Computed values

- TaNbSi2As2 [P4mm]: DFT (r2SCAN) E_form -0.6 eV/atom
- CsRb3Np2Te6 [C2/m]: r2SCAN+rVV10 E_form -1.2 eV/atom